| Formula | Symmetry | System | Theory | Remark | Result |
|---|---|---|---|---|---|
| amorphous InGaZnO4 film surface with an areal OH density of 6.9/nm² | - | reaction HfCl4 → HfCl3* + Cl* at a full inhibitor layer of aniline (bound by aniline + OH* → C6H6N* + H2O; 4.3 per nm²), 1.16 nm² cell | rev-vdW-DF2//r2SCAN+rVV10 | not checked against measurements; an unconfirmed saddle; one patch of a glass that a learned potential made; the slab has a lower form | transition-state energy (relative to the separated reactants) 1.22 eV; activation barrier (from the adsorbed state) 1.66 eV; shift of the transition-state energy by the inhibitor (inhibited less uninhibited surface, each at its best site) 2.73 eV |
| SiO2 on Si3N4 | - | Si atom (bonded to 3 O at 1.60 to 1.66 Å and 1 N at 1.77 Å; 0.5 Å into the amorphous Si3N4 from the interface) in a stack | PBEsol ΔSCF on HSE06 geometries | atoms' shifts narrowly missed their lab check; one small model of the interface; the frozen core made Si's shifts 12% too large in test molecules | core-level Si 2p binding-energy shift (relative to the mean line inside the amorphous Si3N4) 1.53 eV; initial-state part of the Si 2p shift (relative to the mean line inside the amorphous Si3N4) 0.93 eV; final-state (screening) part of the Si 2p shift (relative to the mean line inside the amorphous Si3N4) 0.60 eV |
| Si–H bond-breaking reaction between the F⁻ anion and Si(OH)3-H with water as solvent | - | 3 further explicit waters, etchant at 1 mol/L, associative path | PBE0-D3(BJ)/SMD//B3LYP-D4 | this method missed its lab check | Gibbs energy barrier at 25 °C (largest rise from the reactants or any minimum reached first) 66.4 kJ/mol; log10 of the Eyring rate per bond in s⁻¹ (25 °C, 1 mol/L of etchant) 1.2 |
| B2 MgAu | Pm-3m | r2SCAN structure | r2SCAN + Boltzmann transport with a constant mean free path | not checked against measurements | transverse orbital magnetoresistance Δρ/ρ (averaged over three axes, with field times mean free path at 100 T nm) 0.55 %; transverse orbital magnetoresistance Δρ/ρ (averaged over three axes, with field times mean free path at 1000 T nm) 19 %; longitudinal orbital magnetoresistance Δρ/ρ (averaged over three axes, with field times mean free path at 100 T nm) 0.16 %; longitudinal orbital magnetoresistance Δρ/ρ (averaged over three axes, with field times mean free path at 1000 T nm) 5.6 % |
| H loss from cyclo[C(CC)CHCHCHCHCH]* to the surface, giving cyclo[C(CC)CCHCHCHCH]* + H*, on Ru(10-15) | - | - | harmonic transition-state theory on RPBE//rev-vdW-DF2 | - | log10 of the forward rate constant in s⁻¹ (200 °C) 5.4; log10 of the forward rate constant in s⁻¹ (300 °C) 6.7; log10 of the forward rate constant in s⁻¹ (400 °C) 7.7; log10 of the backward rate constant in s⁻¹ (300 °C, per site at unit coverages) 6.9 |
| non-crystalline In–Ga–Zn oxide with [In]:[Ga]:[Zn] = 2:1:1 | - | In atom (bonded to 5 O; 3.99 Å from the defect) at interstitial H (charge +1; as a hydroxyl; nearest metals Zn at 2.5 Å, In at 2.6 Å, In at 2.7 Å, In at 2.9 Å and In at 3.2 Å) | LAK on r2SCAN geometries | such values missed their lab check, which had only other elements; a learned potential made the glass | quadrupole coupling C_Q of ¹¹⁵In -193 MHz |
| interstitial O in amorphous In-Zn oxide (In:Zn = 5:1) | - | charge -2, as an oxide ion, with O bonded to Zn at 1.90 Å, Zn at 1.94 Å, In at 2.02 Å | r²SCAN | a learned potential made the glass; in a larger cell the conduction band may take its electrons | highest harmonic wavenumber of the defect's atoms, with the host held 623 cm-1; Bader charge of that O -1.24 e |
| Si(100)-(2×1)-H phase with all dimers doubly occupied as H–Si–Si–H | - | band of the antisymmetric C-H stretch of CH3 bonded to C (2 modes per cell) at the reacting site after the step Si-H* + Si(nPr)Cl3 → Si-Si(nPr)Cl2* + HCl, 1.2 nm² cell | r2SCAN+rVV10 | not checked against measurements; this method's intensities are noisy on Si and Ge, and weak ones by twofold or more; the product may have lower forms | infrared intensity (per cell, field normal to the surface) 13 km/mol |
| Te-doped Ge (Fd-3m, 3.12 at.% substitutional Te, 1.4×10²¹ cm⁻³) | - | periodic array of neutral dopants, at the undoped r2SCAN lattice, no spin-orbit coupling, conduction band edge taken at L | HSE06 on r2SCAN geometries | this method missed its lab check; the band edge that is followed isn't the host's outermost in this method | calculated change in the band gap (undoped host with as many electrons in jellium) -0.057 eV |
| CH3C adsorbed on Al/Co-terminated CoAl(110) | - | 0.91 nm² cell | rev-vdW-DF2 | not checked against measurements; a forced packing, past saturation | mean formation energy per adsorbate (9.9 per nm², against CH4(g) and H2(g)) 2.11 eV |
| SnMe4 adsorbed on α-cristobalite SiO2(101) with 4.9 single silanols per nm² | - | coverage 0.61 per nm², intact | r2SCAN+rVV10 | - | net Bader charge on the adsorbate 0.03 e; vacuum level shift on adsorption -0.13 eV |
| hydroxylated monoclinic HfO2(-111) surface (2.3 terminal OH/nm², 2.3 bridging OH/nm²) | - | O atom (in CHO2; bonded to C, and to Hf of the surface; one of 2 alike) of reacted HCOOH (split into CHO2 (on Hf) and H (on O)), coverage 0.76 per nm² | PBEsol ΔSCF on r2SCAN+rVV10 geometries | its lab check passed, but had no case like this; other products may be lower | core-level O 1s binding energy (from the vacuum level of the adsorbate-free surface, calibrated to one measured line) 537.50 eV; core-level O 1s binding-energy shift (relative to the substrate's own line) 2.15 eV |
| bilayer of MoSSe (Se-Mo-S from the bottom) on MoSe2 midway between AbA BaB and AbA CbC stacking | - | sites lettered from the bottom, anions in capitals, strained to a common lattice | r2SCAN+rVV10 | not checked against measurements | energy relative to AbA BaB stacking 22.93 meV per unit cell; interlayer spacing between the facing atomic planes 3.410 Å; electrostatic potential step (vacuum above minus below) -726.8 mV |
| the reaction Si3H8* → SiH3SiH2* + SiH3* on Si-terminated tetragonal MoSi2(112) precovered with 16.9 Si per nm² | - | 1.24 nm² cell | rev-vdW-DF2 | this method missed its lab check on clean surfaces' barriers; the layer has a lower arrangement that the search missed; the surface itself rearranges; counts from the reactant's rearranged layer | energy of the transition state relative to the gas-phase reactant 0.11 eV; energy of the transition state less that on the clean surface, both relative to the gas 0.13 eV |
| β-silicon nitride | No. 176 | magnesium incorporated on the silicon sublattice, charge -2, Cs symmetry, atom: the defect's Mg, with 4 N as neighbours | r²SCAN | - | on-site force constant (stiffest axis, with all other atoms held) 21.4 eV/Å²; on-site force constant (middle axis, with all other atoms held) 18.2 eV/Å²; on-site force constant (softest axis, with all other atoms held) 15.7 eV/Å² |
| dipolar dissociation (DD) channel e⁻ + RhF2(OH) → F⁻ + [RhF(OH)]⁺ + e⁻ (gas phase) | - | - | B2GP-PLYP-D3(BJ)//ωB97X-D3(BJ) | not checked against measurements | thermochemical threshold energy at 0 K 9.49 eV |
| Cu (111), bare | - | reaction RuCpEt(CO)2 → Ru(C5H5)Et(CO)* + CO* (RuCpEt(CO)2 = dicarbonyl(cyclopentadienyl)(ethyl)ruthenium), 0.88 nm² cell | rev-vdW-DF2//r2SCAN+rVV10 | not checked against measurements | reaction energy (from the separated reactants to the adsorbed products) -0.56 eV |
| interstitial H in amorphous In-Ga-Zn oxide (In:Ga:Zn = 1:1:2) | - | charge +1, as a hydroxyl whose O is bonded to Zn at 1.97 Å, Zn at 2.00 Å, Zn at 2.38 Å, with the next O 1.79 Å from H | r²SCAN | a learned potential made the glass; this method's wavenumbers just missed their lab check | harmonic O-H stretch wavenumber 3421 cm-1; O-H bond length 0.982 Å; Bader charge of H 0.62 e |
| Cp2MoH2/O2/NH3 thermal ALD process for Mo on Mo(110) | - | doses: 10 Pa for 2 s then 100 Pa for 10 s then 100 Pa for 10 s, with 5 s purges | a mean-field microkinetic model on rev-vdW-DF2 (worse than guessing on published processes) | this model missed its lab check; the model has no sink for the precursor's carbon, so any that stays limits growth; saturation is unsure, as dense layers rebuild the surface; rests on which adsorbates are assumed to crowd each other; the precursor may go on decomposing, so the real window may end far lower; the film may be impure | lowest temperature of the ALD window (scanned from 50 to 400 °C) 375 °C |
| am-Ga2O3 | - | O atom (bonded to 3 Ga; 2.46 Å from the defect) at an O vacancy holding two H (charge 0; as two H on metals; the missing O was bonded to 3 Ga; nearest metals Ga at 1.7 Å, Ga at 1.9 Å, Ga at 2.1 Å, Ga at 2.9 Å and Ga at 3.2 Å) | r²SCAN | not checked against measurements; a learned potential made the glass; with the core hole its sign may differ | initial-state O 1s binding-energy shift (relative to its element's mean in the defect-free film) -0.07 eV; initial-state O 1s binding-energy shift (relative to the same atom without the defect) -0.03 eV |
| a 2-atom Ir cluster on hydroxylated α-Al2O3(0001), with 15.3 bridging OH per nm² | - | lowest form found, unreacted with the surface | PBEsol | the same calculation in r2SCAN+rVV10 missed its lab check | binding energy per atom against isolated adatoms (positive if bound) 1.82 eV; energy to detach one atom as an isolated adatom 3.64 eV; energy per atom relative to the bulk metal 4.81 eV; binding energy per atom against free atoms (positive if bound) 3.56 eV |
| interstitial O in amorphous In-Ga-Zn oxide (In:Ga:Zn = 3:1:1) | - | at a site where it rests at charge 0 as a peroxide ion, with O bonded to In at 2.11 Å, In at 2.11 Å, and O bonded to Zn at 2.06 Å, In at 2.15 Å | HSE06 (relaxed in HSE06) | a learned potential made the glass; not checked against measurements, and a related check on crystals missed; the RPA puts such levels lower in energy; one site in one model | transition level below conduction band (0/-2) 0.83 eV |
| gas-phase dissociative electron attachment e⁻ + HfCp(OMe)2 → HfCp(OMe)⁻ + OCH3 | - | - | ωB97M-V//ωB97X-D3(BJ) | not checked against measurements | thermochemical threshold energy at 0 K 4.70 eV |
| LaNiGa2 | No. 65 | r2SCAN structure, axes a < c < b | r2SCAN + Boltzmann transport with a constant mean free path | not checked against measurements | transverse orbital magnetoresistance Δρ/ρ (averaged over three axes, with field times mean free path at 100 T nm) 2.3 %; transverse orbital magnetoresistance Δρ/ρ (averaged over three axes, with field times mean free path at 1000 T nm) 55 %; longitudinal orbital magnetoresistance Δρ/ρ (averaged over three axes, with field times mean free path at 100 T nm) 1.3 %; longitudinal orbital magnetoresistance Δρ/ρ (averaged over three axes, with field times mean free path at 1000 T nm) 26 % |
| gas-phase bond fission of InF2Br yielding InFBr + F | - | - | r2SCAN-D4//ωB97X-D3(BJ) | not checked against measurements | bond dissociation energy at 0 K 4.35 eV |
| Mg and Ta co-doped wurtzite AlN (25% and 12.5% of cation sites, respectively) | - | (0001) film at +3% biaxial strain, one quasi-random Al30Mg12Ta6N48 cell | LDA | not checked against measurements | lattice constant a 3.297 Å; lattice constant c 4.776 Å |
| the reaction Al(C2H5)2(Cp)* → Al(C2H5)2* + (Cp)* on Al-terminated RuAl(100) | - | - | optB88-vdW//rev-vdW-DF2 | this method puts whole depositions too far uphill | reaction energy (each species adsorbed separately) 0.19 eV |
| (000-1) surface of 4H-SiC with H adsorbed on the remaining sites | - | reaction SiH3* + H* → SiH2* + H2(g) (elimination from an adsorbed fragment; the group's H leaves with the other site's H) at two neighbouring top atoms (C-SiH3 and C-H), 0.98 nm² cell | transition-state theory on HSE06-D3(BJ)//r2SCAN+rVV10 | not checked against measurements | log10 of the rate constant of crossing the barrier in s⁻¹ (1100 °C) -0.3; log10 of the rate constant of crossing the barrier in s⁻¹ (1350 °C) 1.8; log10 of the rate constant of crossing the barrier in s⁻¹ (1600 °C) 3.3 |
| m-ZrO2 (010) slab in vacuum (P21/c, 6 cation layers) | - | with 1 H2O taken up on each face per 27 Å² cell | one-shot HSE06 on r2SCAN+rVV10 orbitals and geometries | this method missed its lab check; sensitive to the arrangement of H; the k-mesh can miss a band edge | ionisation energy (from the bulk band edge, face with the higher vacuum level) 7.83 eV; ionisation energy (from the bulk band edge, face with the lower vacuum level) 7.56 eV |
| nitrogen substituting for oxygen in amorphous indium gallium oxide with In:Ga = 1:2 | - | at an O site originally bonded to Ga at 1.88 Å, Ga at 1.91 Å, Ga at 1.95 Å, Fermi level at the conduction band minimum, against ½N2 and ½O2 | HSE06 | a learned potential made the glass; not checked against measurements, and a related check on crystals missed; one site in one model | formation energy (charge +1) 5.47 eV; formation energy (charge -1) 3.29 eV |
| TiN (100), bare | - | reaction MoF6 → MoF6* (between the inhibitors) at a full inhibitor layer of butanethiol (bound by BuSH → C4H9S* + ½ H2; 5.6 per nm²), less one molecule per cell,, 1.78 nm² cell | r2SCAN+rVV10 | not checked against measurements; the inhibitors move aside, over an unknown barrier; the reference layer relaxed to a lower form; the top may be a constrained point on the way into the layer | transition-state energy (relative to the separated reactants) -0.99 eV |
| thermal ALD of CoSi2 on Si-terminated CoSi2(111) from Co(EtCp)2, then SiH4, then H2 | - | doses: 10 Pa for 2 s then 100 Pa for 10 s then 100 Pa for 10 s, with 5 s purges | a mean-field microkinetic model on r2SCAN+rVV10//rev-vdW-DF2 (worse than guessing on published processes) | this model missed its lab check; growth from the precursor alone may be false; the model has no sink for the precursor's carbon, so any that stays limits growth; no growth of CoSi2, with solid SiC favoured; that may be false, as this functional puts deposition too far uphill; not yet steady | net Co growth per cycle (300 °C) 0.057 atoms/nm²; net Si growth per cycle (300 °C) 0.11 atoms/nm² |